orthorhombic CaTiO$_{2}$Se (Pmm2) | DFT-LDA | calculated electronic band gap: 1.24 eV
antifluorite dilithium telluride | GGA-PBEsol (remark: without LO-TO splitting) | ω$_{max}$(Γ): 305 cm-1
ZB indium(III) arsenide, -2.4% (001) biaxial strain | GGA-PBEsol | calculated electronic band gap: 0.00 eV [observed: unstrained InAs (zinc blende, F-43m): band gap = 0.36 eV]
face-centered cubic platinum | GGA-PBE | density of states N(E) averaged over approximately E$_{F}$ ± 0.2 eV: 1.792 states/eV per atom | ⟨v$_{F}$⟩: 4.323 10⁵ m/s
trigonal Sn$_{3}$O (P312) | MACE-MPA-0 (machine-learned potential) | formation energy from the elements: -0.42 eV/atom
orthorhombic KLaTi$_{2}$O$_{6}$ (Amm2) | TPSS | calculated E$_{g}$^dir: 2.339 eV
hexagonal silicon dioxide (SiO$_{2}$) (P6$_{3}$22), -1.2% (10$\bar{1}$0) biaxial strain | GGA-PBE (remark: doubtful) | d$_{min}$(Si–first shell): 1.606 Å | ε$_{zz}$ (z normal to the (10$\bar{1}$0) plane): 0.264 %
Ge2SbInTe5 (P3m1), +2.4% biaxial strain in the (0001) plane, other dimensions held | rVV10 | density of states N(E) averaged over approximately E$_{F}$ ± 0.4 eV: 0.288 states/eV per atom | ΔE vs. the undeformed cell: 9.953 meV/atom | average of the two in-plane principal stresses (tension taken as positive): 2.038 GPa
rhombohedral TiSi$_{4}$C$_{5}$ (R3m), at p = 6 GPa | DFT-LDA | dilatation ΔV/V: -2.584 %
trigonal TiTa$_{2}$ (P$\bar{3}$m1) | PET-OMat-S (machine-learned potential) | lowest zone-centre optic mode frequency (negative when imaginary): 81.98 cm-1
trigonal GaIn$_{2}$Sb$_{3}$ (P3m1) | revPBE+D3(BJ) (remark: doubtful: it includes the strain energy of another functional's geometry) | formation energy from the elements: 0.01 eV/atom
orthorhombic GeZrO$_{3}$ (Pnma) | MACE-MPA-0 (machine-learned potential) (remark: without LO-TO splitting) | ω$_{max}$(Γ): 606 cm-1